Task: estimate the HSE03 result for tetragonal lithium cadmium gallium sulfide LiCd2GaS4 (space group I-42m, #121).
Answer: calculated Eg 2.85 eV

Task: estimate the optPBE-vdW result for hexagonal LuNiGa intermetallic (space group P-6m2, #187).
Answer: calculated Eg 0.00 eV

Q: What does LDA give for Ba2InPO6 (space group Fm-3m)?
A: The calculated Eg is 0.50 eV.

Q: What does HISS+SOC give for hexagonal hafnium silver gallium nitride Hf4AgGaN2 (space group P-6m2, #187)?
A: The calculated Eg is 0.00 eV.

Task: estimate the HSE06 result for monoclinic Al3BiSb2O6 (space group C2/m, #12).
Answer: calculated Eg 0.00 eV

Task: estimate the HSE06 result for tetragonal tungsten niobium silicide WNb2Si2 (space group P4/mbm, #127).
Answer: calculated Eg 0.00 eV

Q: What does GW (G0W0@HSE06) give for hexagonal scandium indium selenide ScInSe2 (space group P63/mmc, #194)?
A: The calculated Eg is 0.56 eV.

Task: estimate the PBEsol+SOC result for tetragonal strontium zirconium antimonide SrZrSb (space group I4/mmm, #139).
Answer: calculated Eg 0.00 eV

Q: What does sX-LDA give for cubic Ba2SrSO6 (space group Fm-3m, #225)?
A: The calculated Eg is 5.30 eV.

Q: What does rev-vdW-DF2 give for orthorhombic Ti3Al intermetallic (space group Fmmm, #69)?
A: The calculated Eg is 0.00 eV.
Experiment gives Ti3Al (P63/mmc) a band gap of 0 eV (metallic, no gap).

Q: What does r2SCAN give for orthorhombic SiC (space group Imm2, #44) (external pressure of 8 GPa)?
A: The calculated Eg is 0.45 eV.
Measurements on SiC (α, P63mc) at ambient pressure find a band gap of 3.03 eV (0 K).

Task: estimate the HSE06 result for Ta3NbPd4 (space group I4/mmm).
Answer: calculated Eg 0.00 eV

Task: estimate the PBEsol result for ScAlTa2O8 (space group Cmmm).
Answer: calculated Eg 2.27 eV

Q: What does LC-ωPBE give for trigonal hafnium tin oxide HfSn2O6 (space group P-31m, #162) (+2.4% [0001] uniaxial strain, lateral dimensions fixed)?
A: The calculated Eg is 10.55 eV.

Q: What does HSE06+D3(BJ) give for trigonal Hf3Sn2S5Se5 (space group P3m1, #156)?
A: The calculated Eg is 0.88 eV.

Q: What does RS-DDH give for zincblende GaN (biaxial ε∥ = -3%, (110) plane)?
A: The calculated Eg is 3.23 eV.
Measurements on unstrained GaN (zincblende, F-43m) find a band gap of 3.3 eV (low temperature).